Computed values

crystal & space group & system & theory & substitution energy [eV] \\
\hline
Li1 Mn1 O2 & P2/c & Co_Mn defect, 1 in every 8 substituted & PBEsol & 1.93 \\